Calculated properties

Formula  System  Functional  Remark  Core-level C 1s binding-energy shift (relative to C bonded to N and 3 C in gaseous SiH2(NHtBu)2) [eV]
low-cristobalite SiO2 (101) facet terminated by single silanols at 4.9/nm²  C atom (in C4H12NOSi; bonded to N and 3 C) of the adsorbed product of the step O-SiH2(NHtBu)* + OH → O-SiH(NHtBu)(OH)* + H (earlier: SiH2(NHtBu)2 binds at O-H and loses NHtBu as tBuNH2), coverage 0.61 per nm²  PBEsol ΔSCF on r2SCAN+rVV10 geometries  not checked against measurements; the product may have lower forms  0.18